Simulation summary

With r2SCAN shifted to the HSE06 gap, we obtain for TiPN3 in Amm2 a calculated E_onset − E_g of 0.61 eV, an E_onset (direct absorption, α = 10/μm) of 2.87 eV, a 589 nm absorption coefficient due to k-conserving transitions of 0.68 per μm and a maximum theoretical PV efficiency for a 0.5-micrometer-thick absorber (direct absorption only) of 16.6 %.

With r2SCAN shifted to the HSE06 gap, we obtain for YN in P63/mmc a calculated E_onset − E_g of 0.30 eV, an E_onset (direct absorption, α = 10/μm) of 3.00 eV, a 589 nm absorption coefficient due to k-conserving transitions of 3.8 per μm and a maximum theoretical PV efficiency for a 0.5-micrometer-thick absorber (direct absorption only) of 18.7 %.